First-principles data

compound	space group	functional	Drude plasma energy ħω_p in the majority-spin channel [eV]	electron-phonon coupling strength in the majority-spin channel	transport EPC parameter in the majority spin channel	minority-spin plasma energy [eV]	Fermi-level DOS of minority-spin electrons [per eV per atom]	electron-phonon coupling strength in the minority spin channel
Ni3Pt4Zn	I4/mmm	GGA-PBEsol	3.3	0.16	0.16	2.8	0.92	0.41